{"compound": "GeS2 with an amorphous structure", "system": "reaction S-S + HCl → S-Cl + H-S of one molecule with one S-S bond, one 2.05 Å S–S bond picked for a low transition state, attacked S bonded to 1 S and 1 Ge, leaving S bonded to 1 S and 1 Ge at 100° to the bond", "method": "transition-state theory on r²SCAN+rVV10", "remark": "not checked against measurements; a learned potential made the glass; the highest of 2 saddles; rough, as the saddle's unstable mode wasn't resolved; the attacked bond doesn't fully break; no tunnelling or back reaction", "lg A at 25 °C (prefactor A in s⁻¹, incl. ZPVE contribution)": 11.6, "decadic logarithm of the rate coefficient in s⁻¹ for a molecule in the site neighbouring the bond at 400 °C": 0.0, "log10(r/s⁻¹) for the per-bond rate r at 400 °C and an equilibrium gas pressure of 1 bar": -5.6, "lg A at 400 °C (prefactor A in s⁻¹, incl. ZPVE contribution)": 11.6, "decadic logarithm of the rate coefficient in s⁻¹ for a molecule in the site neighbouring the bond at 900 °C": 4.9, "log10(r/s⁻¹) for the per-bond rate r at 900 °C and an equilibrium gas pressure of 1 bar": -0.9}
{"compound": "Si-rich a-SiN:H with 13 at.% H (Si52N56H16 model)", "system": "reaction Si-H + NH3 → Si-NH2 + H2 of one molecule with one Si-H bond, typical Si–H bond of 1.49 Å, attacked Si: 1 H, 2 N, 1 Si, leaving H: 1 Si", "method": "transition-state theory on r²SCAN+rVV10", "remark": "not checked against measurements; the glass is a bond-switching model; a higher saddle may lie on the way; no tunnelling or back reaction", "lg A at 900 °C (prefactor A in s⁻¹, incl. ZPVE contribution)": 13.7}
{"compound": "GeSe with an amorphous structure", "system": "reaction Ge-Se + HF → Ge-F + H-Se of one molecule with one Ge-Se bond, attack on Ge bonded to 4 Se, cleaving one typical 2.4 Å bond to Se that bridges 2 Ge at 98°", "method": "transition-state theory on r²SCAN+rVV10", "remark": "not checked against measurements; a learned potential made the glass; the highest of 2 saddles; no tunnelling or back reaction", "lg A at 900 °C (prefactor A in s⁻¹, incl. ZPVE contribution)": 13.0}
{"compound": "amorphous SiOCN with 11 at.% H (Si40O40N18C10H14 model)", "system": "reaction Si-O + HBr → Si-Br + H-O of one molecule with one Si-O bond, local geometry of one site selected for a low transition state: Si–O 1.63 Å, Si–O–Si 156°, 4 O nearest neighbours at the attacked Si, 2 Si at the leaving O", "method": "transition-state theory on r²SCAN+rVV10", "remark": "not checked against measurements; the glass is a bond-switching model; no tunnelling or back reaction", "lg A at 900 °C (prefactor A in s⁻¹, incl. ZPVE contribution)": 11.2}
{"compound": "Si2N2O with an amorphous structure", "system": "reaction Si-N + CH3OH → Si-OCH3 + H-N of one molecule with one Si-N bond, one bond picked for low TS energy, r = 1.72 Å, attacked Si coordination: 1 O + 3 N, leaving N coordination: 3 Si (87°, 122° to the bond)", "method": "transition-state theory on r²SCAN+rVV10", "remark": "not checked against measurements; a learned potential made the glass; the attacked bond doesn't fully break; no tunnelling or back reaction", "lg A at 900 °C (prefactor A in s⁻¹, incl. ZPVE contribution)": 13.7}
{"compound": "low-density a-SiO2", "system": "reaction Si-O + HCl → Si-Cl + H-O of one molecule with one Si-O bond, single site chosen for a low-energy product: bond length 1.64 Å, Si under attack with 4 O neighbors, departing O with 2 Si neighbors and a bond angle of 134°", "method": "transition-state theory on r²SCAN+rVV10", "remark": "not checked against measurements; the glass is a bond-switching model; rough, as the saddle's unstable mode wasn't resolved; no tunnelling or back reaction", "lg A at 25 °C (prefactor A in s⁻¹, incl. ZPVE contribution)": 10.2, "decadic logarithm of the rate coefficient in s⁻¹ for a molecule in the site neighbouring the bond at 400 °C": 1.5, "log10(r/s⁻¹) for the per-bond rate r at 400 °C and an equilibrium gas pressure of 1 bar": -2.3, "lg A at 400 °C (prefactor A in s⁻¹, incl. ZPVE contribution)": 10.5, "decadic logarithm of the rate coefficient in s⁻¹ for a molecule in the site neighbouring the bond at 900 °C": 5.4, "log10(r/s⁻¹) for the per-bond rate r at 900 °C and an equilibrium gas pressure of 1 bar": 1.0}